{"compound": "TaWMo₂Se₈", "space_group": "Pmm2", "system": "+1.12% shear deformation between [100] and [001]", "method": "PW91", "remark": "doubtful", "density of states within about 0.4 eV of the Fermi energy [states/eV per atom]": 0.274}